First-principles data

HSE gives a ZnBeSe2(110) slab [Pmn2_1] (thickness t = 10.2 Å) a conduction band minimum below the vacuum level of 3.40 eV.

sX-LDA gives an Al2In2P3As(11-20) slab [P3m1] (thickness t = 6.1 Å) a conduction band minimum below the vacuum level of 4.44 eV.

GGA-PBEsol predicts that a TlK2Br3(010) slab [Immm] (thickness t = 6.5 Å) has a conduction band minimum below the vacuum level of 1.63 eV.

TASK predicts that a 2D sheet of CdCa2I6 [C2/m] (thickness of 2 layers) has a conduction band minimum below the vacuum level of 3.14 eV.

GGA-PBEsol predicts that a 2D sheet of ordered WSe0.5Te1.5 (remark: doubtful) has a conduction band minimum below the vacuum level of 3.42 eV.

HSE gives a (100) slab of TlHgCl (thickness t ≈ 9 Å (ordered-cell indices), Br substitution at the outermost Cl sites) a conduction band minimum below the vacuum level of 3.79 eV.

HSE12 gives a NaAsS2(001) slab [C2/c] (thickness t = 5.5 Å) a conduction band minimum below the vacuum level of 3.61 eV.

HISS+SOC predicts that the (110) surface of Cs2Al2P2S [C2/m] (11.2 Å film) has a conduction band minimum below the vacuum level of 0.84 eV.